Computed values

[r²SCAN] MoCoNi₂ (Cmcm, No. 63) (remark: metallic, and in good metals electrons carry most of the heat): Pugh's ductility index (B/G) = 2.41, compressional wave velocity = 6.06 km/s, transverse sound velocity = 3.13 km/s, average sound velocity = 3.51 km/s, characteristic Debye temperature Θ = 461 K, lower limit of lattice thermal conductivity = 1.3 W/(m·K)
[r²SCAN] Mg₄AlB₁₀ (P6/mmm, No. 191) (remark: metallic, and in good metals electrons carry most of the heat): Pugh's ductility index (B/G) = 1.24, compressional wave velocity = 11.0 km/s, transverse sound velocity = 6.88 km/s, average sound velocity = 7.58 km/s, characteristic Debye temperature Θ = 1073 K, lower limit of lattice thermal conductivity = 3.1 W/(m·K)
[r²SCAN] PdCu₂Zn₆ (P6̄2m, No. 189) (remark: metallic, and in good metals electrons carry most of the heat): Pugh's ductility index (B/G) = 4.00, compressional wave velocity = 4.37 km/s, transverse sound velocity = 1.89 km/s, average sound velocity = 2.14 km/s, characteristic Debye temperature Θ = 267 K, lower limit of lattice thermal conductivity = 0.80 W/(m·K)
[r²SCAN] Nb6SnTe (Pm-3) (remark: metallic, and in good metals electrons carry most of the heat): Pugh's ductility index (B/G) = 2.09, compressional wave velocity = 5.66 km/s, transverse sound velocity = 3.06 km/s, average sound velocity = 3.41 km/s, characteristic Debye temperature Θ = 384 K, lower limit of lattice thermal conductivity = 0.94 W/(m·K)
[r²SCAN] CaY₂Ni₉ (R3m, No. 160) (remark: metallic, and in good metals electrons carry most of the heat): Pugh's ductility index (B/G) = 2.31, compressional wave velocity = 5.39 km/s, transverse sound velocity = 2.82 km/s, average sound velocity = 3.16 km/s, characteristic Debye temperature Θ = 389 K, lower limit of lattice thermal conductivity = 1.1 W/(m·K)
[r²SCAN] LaCr₄Se₈ (R3̄m, No. 166) (remark: metallic, and in good metals electrons carry most of the heat): Pugh's ductility index (B/G) = 2.06, compressional wave velocity = 3.96 km/s, transverse sound velocity = 2.15 km/s, average sound velocity = 2.40 km/s, characteristic Debye temperature Θ = 246 K, lower limit of lattice thermal conductivity = 0.54 W/(m·K)
[r²SCAN] Ca3(BO3)2 (Pnnm): Pugh's ductility index (B/G) = 2.06, compressional wave velocity = 7.61 km/s, transverse sound velocity = 4.13 km/s, average sound velocity = 4.61 km/s, characteristic Debye temperature Θ = 593 K, lower limit of lattice thermal conductivity = 1.7 W/(m·K)
[r²SCAN] Ti₂PtIn (P4/mmm, No. 123) (remark: metallic, and in good metals electrons carry most of the heat): Pugh's ductility index (B/G) = 2.62, compressional wave velocity = 4.76 km/s, transverse sound velocity = 2.40 km/s, average sound velocity = 2.69 km/s, characteristic Debye temperature Θ = 310 K, lower limit of lattice thermal conductivity = 0.80 W/(m·K)